DFT results

Q: What does HSE06@PBE give for a sheet of SnS2?
A: The ionization potential (IP) is 7.31 eV.

Q: What does HSE06 hybrid DFT give for a neutral Al vacancy (6-fold site) in InGaAl2O6 (space group Cm) (30-atom cell)?
A: The computed width of the largest electronic gap close to EF is 2.185 eV, the computed highest occupied to lowest unoccupied eigenvalue gap is 1.361 eV, the total magnetization of the cell is 3 μB and the maximum spin magnetic moment on a single atom is 0.689 μB.